{"compound": "tetragonal CrO", "space_group": "P42/mmc", "method": "PBEsol+DMFT", "remark": "not the ground state", "highest long-lived on-site d-electron moment in the paramagnetic (PM) phase [μ_B]": 3.753, "maximum instantaneous local moment of a d shell [μ_B]": 3.840}
{"compound": "orthorhombic HfMo", "space_group": "Cmme", "method": "PBEsol+DMFT", "highest long-lived on-site d-electron moment in the paramagnetic (PM) phase [μ_B]": 0.082, "maximum instantaneous local moment of a d shell [μ_B]": 1.764, "ratio of the quasiparticle effective mass to the band mass": 1.046}
{"compound": "trigonal Hf2Ti2As", "space_group": "P-3m1", "method": "PBEsol+DMFT", "highest long-lived on-site d-electron moment in the paramagnetic (PM) phase [μ_B]": 0.235, "maximum instantaneous local moment of a d shell [μ_B]": 1.688, "ratio of the quasiparticle effective mass to the band mass": 1.185}
{"compound": "cubic LiVCoAl", "space_group": "F-43m", "system": "-2.4% biaxial strain in the (001) plane", "method": "PBEsol+DMFT", "highest long-lived on-site d-electron moment in the paramagnetic (PM) phase [μ_B]": 0.037, "maximum instantaneous local moment of a d shell [μ_B]": 1.917}
{"compound": "cubic Mn2CoIn", "space_group": "F-43m", "method": "PBEsol+DMFT", "remark": "not the ground state", "highest long-lived on-site d-electron moment in the paramagnetic (PM) phase [μ_B]": 3.591, "maximum instantaneous local moment of a d shell [μ_B]": 3.740}
{"compound": "orthorhombic Hf2ZrTiSi2", "space_group": "Fmm2", "method": "PBEsol+DMFT", "highest long-lived on-site d-electron moment in the paramagnetic (PM) phase [μ_B]": 0.122, "maximum instantaneous local moment of a d shell [μ_B]": 1.616, "ratio of the quasiparticle effective mass to the band mass": 1.058}
{"compound": "orthorhombic Mn2Co3Al", "space_group": "Cmmm", "system": "+2.25% biaxial strain in the (100) plane, other dimensions held", "method": "PBEsol+DMFT", "highest long-lived on-site d-electron moment in the paramagnetic (PM) phase [μ_B]": 3.345, "maximum instantaneous local moment of a d shell [μ_B]": 3.548}
{"compound": "WTiSiC3", "space_group": "P3m1", "method": "PBEsol+DMFT", "highest long-lived on-site d-electron moment in the paramagnetic (PM) phase [μ_B]": 0.098, "maximum instantaneous local moment of a d shell [μ_B]": 1.468, "ratio of the quasiparticle effective mass to the band mass": 1.045}